Simulation summary

When the reaction O-H* + MoCl5 → O-MoCl4* + HCl at a full inhibitor layer of bis(dimethylamino)dimethylsilane (bound by SiMe2(NMe2)2 + H* → SiC4H12N* + C2H7N; 1.8 per nm²) on amorphous Al₂O₃ film surface with an areal OH density of 7.2/nm² (surface cell area 1.11 nm², p = 10 Pa) is calculated with transition-state theory on optB88-vdW//r²SCAN+rVV10 (remark: not checked against measurements; from a constrained structure, not a true saddle; one patch of a glass that a learned potential made; the slab has a lower form; the top may be a constrained point on the way into the layer; with estimated vibrations), the Arrhenius activation energy of the reaction from the adsorbed state at 400 °C is 0.36 eV, the log10 k_fwd (k_fwd in s⁻¹, adsorbed reactant) at 400 °C is 9.5, the log10(k_rev/s⁻¹) at 400 °C is 10.4 and the log10 of the reactive uptake coefficient at 400 °C is -1.9.
When the reaction BCl3 → BCl2* + Cl* on SiO₂ (amorphous, dried, strained exposed Si, 1.4 free OH/nm²) (surface cell area 1.45 nm², p = 10 Pa) is calculated with transition-state theory on rev-vdW-DF2//r²SCAN+rVV10 (remark: this method missed its lab check on sticking probabilities; one patch of a glass that a learned potential made; the slab has a lower form), the Arrhenius activation energy of the reaction from the adsorbed state at 250 °C is 0.28 eV, the log10 k_fwd (k_fwd in s⁻¹, adsorbed reactant) at 250 °C is 10.3, the log10(k_rev/s⁻¹) at 250 °C is -1.3 and the log10 of forward reaction events per site per second at 250 °C, disregarding the reverse reaction is 1.2.
When the reaction [C5H7O2]* + Hf(MeCp)2Me2 → Me* + [C5H7O2]Hf(MeCp)2Me (Hf(MeCp)2Me2 = dimethylbis(methylcyclopentadienyl)hafnium) at a full inhibitor layer of acetylacetone (enol) (bound by Hacac + NH2* → C5H7O2* + NH3; 3.4 per nm²) on amorphous Si3N4 with 4.3 NH2 and 4.3 NH per nm² (1.16 nm² cell, gas at 10 Pa) is calculated with transition-state theory on ωB97M-V//r²SCAN+rVV10 (remark: not checked against measurements; from a constrained structure, not a true saddle; its edge-sharing tetrahedra may be unusually reactive; one patch of a glass that a learned potential made; the slab has a lower form; with estimated vibrations), the Arrhenius activation energy of the reaction from the adsorbed state at 250 °C is 4.27 eV, the log10 k_fwd (k_fwd in s⁻¹, adsorbed reactant) at 250 °C is -29.8 and the log10 of the reactive uptake coefficient at 250 °C is -40.8.
When the reaction MoO2Cl2 → MoO2Cl2* (between the inhibitors) at a full inhibitor layer of bis(dimethylamino)dimethylsilane (bound by SiMe2(NMe2)2 → SiC6H17N2* + ½ H2; 1.9 per nm²) on bare (0001) face of ruthenium (surface cell area 1.57 nm², p = 10 Pa) is calculated with transition-state theory on r²SCAN+rVV10 (remark: not checked against measurements; from a constrained structure, not a true saddle; the adsorbed precursor is ionized, so this holds only at about one per cell; the inhibitors move aside, over an unknown barrier; the top may be a constrained point on the way into the layer; with estimated vibrations), the Arrhenius activation energy of the reaction from the adsorbed state at 400 °C is 0.25 eV, the lg(A/s⁻¹) for the forward reaction of the adsorbed reactant, T = 400 °C is 12.2 and the log10 k_fwd (k_fwd in s⁻¹, adsorbed reactant) at 400 °C is 10.3.